Calculated properties

| crystal | space group | system | method | remark | result |
|---|---|---|---|---|---|
| CH3CNC adsorption on Ni-terminated δ-Ni2Si(100), axes ordered b < a < c | - | - | rev-vdW-DF2 | - | shortest bond from adsorbate C to surface Ni 1.86 Å; shortest bond from adsorbate C to surface Si 1.92 Å; shortest bond from adsorbate N to surface Ni 2.05 Å; longest C-N bond length within the adsorbate 1.38 Å; C-C bond length within the adsorbate 1.50 Å; C-H bond length within the adsorbate 1.10 Å |
| reactant-side complex in the vapor-phase MoOF4 + Si(NH2)4 reaction producing Mo(NHSi(NH2)3)(OH)F4 | - | singlet; second reactant: a molecular model of an amino group; surface modeled: silicon nitride | r2SCAN-D4//ωB97X-D3(BJ) | not checked against measurements | enthalpy at 298 K relative to the separated reactants -68.4 kJ/mol |
| H⁻ production by DEA to gas-phase AlH(CF3) with Al(CF3) as the neutral fragment | - | - | B2GP-PLYP-D3(BJ)//ωB97X-D3(BJ) | not checked against measurements | thermochemical threshold energy at 0 K 1.33 eV |
| amorphous In-Ga oxide (In:Ga = 1:1) | - | O atom (bonded to 3 In and 1 Ga; 2.71 Å from the defect) at interstitial H (charge -1; as a hydroxyl; nearest metals In at 2.4 Å, In at 2.5 Å, Ga at 2.8 Å, In at 2.9 Å and In at 3.0 Å) | HSE06 on r2SCAN geometries | such values missed their lab check; a learned potential made the glass; it may ionize in a larger cell; metals trap two of the electrons, and in HSE06 such forms are almost never as stable as charge +1; includes a lasting rearrangement of the glass; the sign means little, as η is near 1 | quadrupole coupling C_Q of ¹⁷O 3.05 MHz |
| α-quartz SiO2 | - | substitutional N on the O site adjacent to substitutional Ga on the Si site, charge -1, C1 symmetry, atom: the defect's N, with 1 Si and 1 Ga as neighbours | r2SCAN meta-GGA | - | on-site force constant (stiffest axis, with all other atoms held) 39.9 eV/Å²; on-site force constant (middle axis, with all other atoms held) 11.0 eV/Å²; on-site force constant (softest axis, with all other atoms held) 3.91 eV/Å² |
| CH4 adsorbed on bare monoclinic HfO2(001) | - | coverage 0.95 per nm², intact | r2SCAN+rVV10 | the surface is metastable, as it has a lower form | shortest bond from adsorbate H to surface Hf 2.57 Å; largest change in C-H bond length on adsorption 0.009 Å |
| Pt(111) with 0.9 Cl per nm² on its terrace | - | etch step *PtCl + *Cl → PtCl2(g) (the Pt is an adatom, and takes Cl from the terrace), 1.07 nm² cell | r2SCAN+rVV10 | not checked against measurements; its electronic state is in doubt; the open-shell product is less sure; the saddle may be that of another motion | overall barrier (largest rise from any state to a later one, desorption included) 3.54 eV |
| Cl adatom on a bare AlN(10-10) slab | - | areal density of adsorbates: 1.08 nm⁻² | RPBE-D3//r2SCAN+rVV10 | not checked against measurements | adsorption energy (negative if bound) -2.98 eV; adsorption energy (against half a free Cl2 molecule) -1.69 eV |
| pair of neutral Y and Hg atoms in vacuum | - | lowest electronic state found, unrestricted calculation | scalar-relativistic r2SCAN | - | expectation value of S² (1.4 Å apart) 3.76; expectation value of S² (1.5 Å apart) 3.76; expectation value of S² (1.6 Å apart) 3.76; expectation value of S² (1.8 Å apart) 3.76; expectation value of S² (2 Å apart) 3.76; expectation value of S² (2.2 Å apart) 3.76 |
| RhAl(110) (CsCl structure type) with a single F atom adsorbed per surface supercell | - | slab supercell with a 100 Å² surface area per side | r2SCAN + Boltzmann transport | this method missed its lab check on pure metals; a wider cell would probably scatter more | diffuseness 1 - p of electron scattering (share of drift momentum lost, 0 if specular) 0.213; added resistivity times thickness per surface of a thick film (averaged over current directions) 6.02 μΩ cm nm; added resistivity times thickness per surface of a thick film (current along [001]) 5.64 μΩ cm nm; added resistivity times thickness per surface of a thick film (current along [1-10]) 6.48 μΩ cm nm; diffuse-scattering cross-section per defect 11.1 Å²; rise in resistivity times thickness over the clean surface's, scaled to one defect per nm² 3.14 μΩ cm nm |
| CNH2* → CNH* + H* on Al/Sc-terminated Al3Sc(111) | - | - | harmonic transition-state theory on rev-vdW-DF2 | this method missed its lab check on barriers | log10 of the forward rate constant in s⁻¹ (200 °C) 3.5; log10 of the forward rate constant in s⁻¹ (300 °C) 5.2; log10 of the forward rate constant in s⁻¹ (400 °C) 6.5; log10 of the backward rate constant in s⁻¹ (300 °C, per site at unit coverages) 3.0 |
| vacancy-compensated Al-doped HfO2 in the antipolar Pbca structure, 6.25% Al on cation sites, 1.56% V_O on O sites | - | no applied stress, one SQS realization with cell contents Hf30Al2O63 | r2SCAN meta-GGA | not checked against measurements | computed band gap (counting any defect levels) 4.27 eV |
| Pd3La7 | P6_3mc | at the r2SCAN equilibrium geometry | r2SCAN+SOC + Boltzmann transport with a constant mean free path | not checked against measurements | transverse orbital magnetoresistance Δρ/ρ (averaged over three axes, with field times mean free path at 100 T nm) 4.9 %; transverse orbital magnetoresistance Δρ/ρ (averaged over three axes, with field times mean free path at 1000 T nm) 130 %; longitudinal orbital magnetoresistance Δρ/ρ (averaged over three axes, with field times mean free path at 100 T nm) 2.2 %; longitudinal orbital magnetoresistance Δρ/ρ (averaged over three axes, with field times mean free path at 1000 T nm) 37 % |
| the gas-phase dissociative ionization e⁻ + BH2(NH3) → BH2 + NH3⁺ + 2 e⁻ | - | - | PBE0-D3(BJ)//ωB97X-D3(BJ) | not checked against measurements | thermochemical threshold energy at 0 K 11.46 eV |
| the aqueous cleavage of the Si-N bond of Si(NH2)(OH)2-N(SiH3)2 (a cluster model of silicon nitride) by OH⁻ | - | 3 further explicit waters, etchant at 1 mol/L, associative path | PBE0-D3(BJ)/SMD//B3LYP-D4 | this method missed its lab check; in ωB97M-V/SMD it lies below a neighboring minimum, so is no barrier from that side | Gibbs energy of the third transition state relative to the separated reactants (H transfer, 25 °C) 19.0 kJ/mol |
| clean (110) surface of GaAs | - | reaction Sb (adatom) + As (top layer) → Sb (top layer) + As (adatom) (incorporation of an adatom), lateral cell area of 1.35 nm² | HSE06-D3(BJ)//r2SCAN+rVV10 | not checked against measurements | incorporation energy (negative if favourable) 0.38 eV |
| amorphous In-Ga-Zn oxide (In:Ga:Zn = 4:1:1) | - | In atom (neighbours O at 2.05, 2.10, 2.12, 2.14 and 2.18 Å; nearest metal Zn at 2.99 Å; 2.8 Å from the defect) at interstitial H (charge 0; as H on metal; nearest metals Zn at 2.0 Å, In at 2.2 Å, Zn at 2.6 Å, In at 2.8 Å and In at 3.1 Å) | LAK on r2SCAN geometries | a learned potential made the glass; the structure isn't a minimum in HSE06; the isotropic part lacks core polarization; this form is never the stable one in HSE06 | isotropic ¹¹⁵In hyperfine coupling -58.8 MHz; principal ¹¹⁵In hyperfine value (smallest in size) -56.5 MHz; principal ¹¹⁵In hyperfine value (middle in size) -59.3 MHz; principal ¹¹⁵In hyperfine value (largest in size) -60.6 MHz |
| Rh interstitial in a-Ni50Ta50 | - | inserted into the largest voids, then relaxed, average over sites | PBEsol on r2SCAN geometries | not checked against measurements; a learned potential made the glass | solution energy (against bulk Rh) -0.49 eV |
| atomic Ni adsorbed on Ni/Si-terminated NiSi(111) | - | - | rev-vdW-DF2 | this method missed its lab check | formation energy (against Ni(s)) -0.51 eV |
| 2L HfSe2 (antiparallel, AbC CbA) | - | under a normal load of 2 GPa, stacking sequence read from the bottom, uppercase = anion | r2SCAN+rVV10 | not checked against measurements | energy (enthalpy) relative to AbC AcB stacking 143.12 meV per unit cell; interlayer spacing between the facing atomic planes 3.440 Å |
| gas-phase reaction Si3H8 → SiH2(SiH3) + SiH3 | - | - | a collision-limit estimate on CCSD(T)//PBE0-D3(BJ) | not checked against measurements | log10 of an upper bound on the high-pressure rate constant in s⁻¹ (200 °C) -15.6; log10 of an upper bound on the high-pressure rate constant in s⁻¹ (300 °C) -9.6; log10 of an upper bound on the high-pressure rate constant in s⁻¹ (400 °C) -5.4 |
| indium-doped wurtzite Ga0.75Sc0.25N (4.17% of cation sites) | - | cell and ions relaxed to zero stress, one Ga34Sc12In2N48 SQS cell, single ferroelectric domain | DFT-LDA | the same calculation in r2SCAN+rVV10 missed its lab check | piezoelectric constant d33 9.8 pm/V; piezoelectric constant d31 -4.0 pm/V; piezoelectric constant d15 -3.9 pm/V; piezoelectric constant d33,f of a clamped film (along c) 5.98 pm/V |
| (111) surface of iridium with 25% of its fcc hollows occupied by oxygen in a 2×2 superstructure | - | N atom (bonded to H, N and C; donating an H bond to O) of intact adsorbed benzotriazole, adsorbed at an areal density of 0.98/nm² | RPBE ΔSCF on r2SCAN+rVV10 geometries | its lab check passed, but had no case like this | core-level N 1s binding energy (from the Fermi level, calibrated to one measured line) 400.39 eV |
| gas-phase reaction ZnH(OiPr) → ZnH + OiPr | - | - | a collision-limit estimate on r2SCAN-D4//PBE0-D3(BJ) | not checked against measurements | log10 of an upper bound on the high-pressure rate constant in s⁻¹ (200 °C) -21.1; log10 of an upper bound on the high-pressure rate constant in s⁻¹ (300 °C) -14.3; log10 of an upper bound on the high-pressure rate constant in s⁻¹ (400 °C) -9.5 |
| F_O in low-density a-InGaZnO4 (4.75 g/cm³) | - | where the host O atom was bonded to Ga at 1.84 and 2.02 Å, to In at 2.25 Å and to Zn at 2.35 Å | DD-PBE0 | a learned potential made the glass; not checked against measurements; one site in one model | reaction energy of filling the O vacancy (negative if favourable) (from ½F2, charge 0 when empty and +1 when filled, Fermi level at the conduction band minimum) -4.30 eV |
| a-Si3N4 with 4.3 NH2/nm² and 4.3 NH/nm² | - | reaction Ru(tmm)(CO)3 → Ru(tmm)(CO)2* + CO (Ru(tmm)(CO)3 = tricarbonyl(trimethylenemethane)ruthenium), slab cell with a surface area of 1.16 nm² | r2SCAN+rVV10 | this method missed its lab check on barriers; its edge-sharing tetrahedra may be unusually reactive; one patch of a glass that a learned potential made; the slab has a lower form | activation barrier (from the adsorbed state) 1.60 eV; transition-state energy (relative to the separated reactants) 0.92 eV |
| gaseous RuH2(CO)4 | - | name: tetracarbonyldihydridoruthenium | ωB97M-V//ωB97X-D3(BJ) | - | change in the cation's energy on relaxing from the neutral's geometry (the cation is rearranged) -1.66 eV |
| F⁻ production by DEA to gas-phase AsHF2 with AsHF as the neutral fragment | - | - | PBE0-D3(BJ)//ωB97X-D3(BJ) | not checked against measurements | thermochemical threshold energy at 0 K 1.27 eV |
| the reaction CNH* → CN* + H* on Al/Ni-terminated NiAl(110) | - | - | rev-vdW-DF2 | not checked against measurements | reaction energy (each species adsorbed separately) -0.06 eV |
| gaseous HfCl3(acac) | - | name: (acetylacetonato)trichlorohafnium | ωB97M-V without VV10//ωB97X-D3(BJ) | - | dipole moment 8.02 D |
| bare monoclinic ZrO2(-111) | - | etch step *OH + *OH → *O + H2O(g) (H2O forming from OH and a neighbouring OH; once the site has reacted with 2 HBr), 1.33 nm² cell | r2SCAN+rVV10 | not checked against measurements; a better way to the gas may need less | desorption energy of the gaseous product 1.81 eV |
| interstitial H in amorphous Ga-Zn oxide (Ga:Zn = 1:5) | - | Fermi level at the conduction band minimum, against ½H2 | HSE06 (relaxed in HSE06) | a learned potential made the glass; not checked against measurements; some of its traps are shallow in r2SCAN, and may ionise in a larger cell | standard deviation over sites of the formation energy (charge -1) 0.28 eV |